DFT results

HSE06 predicts that Ag$_3$SiTe$_4$ [I$\bar{4}$2m, tetragonal] (remark: doubtful: it includes the strain energy of another functional's geometry) has a formation energy per atom of -0.1 eV atom⁻¹.